[rev-vdW-DF2] CH3N(CH2)CH3 adsorbed on Al/Ru-terminated RuAl(110): closest C(ads)–Ru(surf) contact = 2.21 Å, closest C(ads)–Al(surf) contact = 2.48 Å, closest N(ads)–Ru(surf) contact = 2.17 Å, r(C–H) within the adsorbate = 1.15 Å, max. C-N bond length (adsorbate) = 1.48 Å
[r2SCAN+rVV10] GaMe3 adsorbed on bare Ru(10-10), coverage 1.09 per nm², intact (remark: at best metastable, as a reacted form is lower in r2SCAN+rVV10): shortest bond length between an C atom of the adsorbate and an Ru atom of the surface = 2.58 Å, largest C-H bond length change upon adsorption = 0.025 Å, largest Ga-C bond length change upon adsorption = -0.014 Å